Simulation summary

Within r2SCAN + one-dimensional multiphonon theory with HSE06 coupling, a Mg substitutional on Hf (MgHf) in monoclinic hafnia (#14) (net spin moment: 1 μB for charge -1, 0 μB for charge -2) (remark: one charge is never the lowest (negative U); the host also self-traps holes; from an extrapolated curve; near or past the s-wave limit, so it only shows fast capture; such values missed their lab check badly, and real capture can be far faster) is found to have a σp(T = 300 K) for direct multiphonon capture of a hole at a defect of charge -2 of 1.9e-12 cm².